[PBEsol] SrTlO₆I in P312 (remark: doubtful): hole mass (harmonic mean over directions) = 5.285 m_e
[HSE12s] Zn4Sn3GeN8 in P1: calculated band gap = 2.06 eV
[HSE06] V2ZnN in P63/mmc, on the lattice of Ti2ZnN: calculated band gap = 0.00 eV
[PBEsol] InGaS2 in P21/m, +0.8% biaxial strain in the (010) plane: energy relative to the unstrained cell = 0.446 meV/atom, mean in-plane stress, positive in tension = 0.325 GPa
[HSE06] Ta₂NbPt₃Al₆ in Cmmm: formation energy = -0.73 eV/atom
[r2SCAN] BaAg2SnS2Se2 in C2, -1% biaxial strain in the (001) plane: calculated band gap = 0.61 eV
[HISS] Y₂PtAg in P4/mmm: density of states within about 0.2 eV of the Fermi level = 0.531 states/eV per atom, mean Fermi velocity = 7.171 10⁵ m/s
[PBEsol] Hf3TiCN3 in Immm: density of states within about 0.2 eV of the Fermi level = 0.303 states/eV per atom, shear modulus (Hill average) = 186.2 GPa, Young's modulus (Hill average) = 455.3 GPa, Poisson's ratio (Hill average) = 0.223, longitudinal speed of sound in a polycrystal = 6.632 km/s, transverse speed of sound in a polycrystal = 3.961 km/s